First-principles data

At the PBEsol level, Mg2PdZn in P4/mmm, tetragonal (uniaxial [001] strain of +1%) shows a lattice constant a of 3.198 Å, a lattice constant c of 6.397 Å, a density of 5.593 g/cm³, a mean distance to the nearest neighbour of 2.745 Å, a shortest distance from Pd to its first shell of neighbours of 2.720 Å and a longest distance from Pd to its first shell of neighbours of 2.720 Å. According to PBEsol, Cd3HgTe4 in P-43m, cubic (P = 8 GPa) has a lattice constant a of 6.213 Å, a density of 7.259 g/cm³, a mean distance to the nearest neighbour of 2.688 Å, a shortest distance from Hg to its first shell of neighbours of 2.704 Å, a longest distance from Hg to its first shell of neighbours of 2.704 Å and a change in volume of -12.75 %. According to PBE+U, V2Mn2InO10 in C2/m has a lattice constant a of 12.33 Å, a lattice constant b of 3.708 Å, a lattice constant c of 10.04 Å and a β of the conventional cell of 123.3 °. According to PBEsol, Cu2In2SbSn in P-4m2, tetragonal (+1.5% equibiaxial strain in (001)) has a lattice constant a of 4.568 Å, a lattice constant c of 6.253 Å, a density of 7.601 g/cm³, a mean distance to the nearest neighbour of 2.765 Å, a shortest distance from In to its first shell of neighbours of 2.775 Å and a longest distance from In to its first shell of neighbours of 2.775 Å. According to PBE+D3(BJ), Bi2Sb2S3Se3 in R3m (+1% uniaxial strain along [1-100]) has a lattice constant a of 4.042 Å, a lattice constant c of 55.39 Å, a density of 6.363 g/cm³, a mean distance to the nearest neighbour of 2.785 Å, a shortest distance from S to its first shell of neighbours of 2.682 Å and a longest distance from S to its first shell of neighbours of 2.741 Å. According to PBEsol, MgTe4Zn3 in I-42m, tetragonal (uniaxial [110] strain of +0.8%) has a lattice constant a of 6.190 Å, a lattice constant c of 12.26 Å, a density of 5.168 g/cm³, a mean distance to the nearest neighbour of 2.650 Å, a shortest distance from Te to its first shell of neighbours of 2.629 Å and a longest distance from Te to its first shell of neighbours of 2.773 Å. At the PBE+D3(BJ) level, O2Se in Pmc21, orthorhombic (+1% equibiaxial strain in (001)) shows a lattice constant a of 5.205 Å, a lattice constant b of 4.596 Å, a lattice constant c of 7.462 Å, a density of 4.129 g/cm³, a mean distance to the nearest neighbour of 1.705 Å and a shortest distance from Se to its first shell of neighbours of 1.638 Å. As measured, unstrained O2Se (selenolite, tetragonal, P42/mbc) has a density of 4.161 g/cm³ (299 K, X-ray diffraction). At the PBEsol level, a 2D sheet of MoS2 shows a lattice constant a of 3.140 Å, a mean distance to the nearest neighbour of 2.391 Å, a height between the outermost atoms of 3.118 Å, a shortest distance from S to its first shell of neighbours of 2.391 Å and a longest distance from S to its first shell of neighbours of 2.391 Å. At the PBE level, AlGa2InO6 in R3, rhombohedral (+0.5% equibiaxial strain in (0001)) shows a lattice constant a of 5.169 Å, a lattice constant c of 13.60 Å, a density of 5.970 g/cm³, a mean distance to the nearest neighbour of 1.958 Å, a shortest distance from O to its first shell of neighbours of 1.917 Å and a longest distance from O to its first shell of neighbours of 2.297 Å. At the PBEsol level, C2N3Nb3Zr2 in Cm, monoclinic shows a lattice constant a of 10.50 Å, a lattice constant b of 3.197 Å, a lattice constant c of 7.744 Å, a density of 7.743 g/cm³, a mean distance to the nearest neighbour of 2.199 Å and a β of the conventional cell of 119.5 °. According to PBEsol, AsGaPTl in Pmm2, orthorhombic (+1.5% equibiaxial strain in (001)) has a lattice constant a of 4.142 Å, a lattice constant b of 4.184 Å, a lattice constant c of 5.792 Å, a density of 6.285 g/cm³, a mean distance to the nearest neighbour of 2.480 Å and a shortest distance from Tl to its first shell of neighbours of 2.597 Å. According to PBE, SSn5Te4 in I4/mmm, tetragonal (uniaxial [001] strain of -0.75%) has a lattice constant a of 4.468 Å, a lattice constant c of 31.26 Å, a density of 6.045 g/cm³, a mean distance to the nearest neighbour of 3.051 Å, a shortest distance from Te to its first shell of neighbours of 3.116 Å and a longest distance from Te to its first shell of neighbours of 3.310 Å.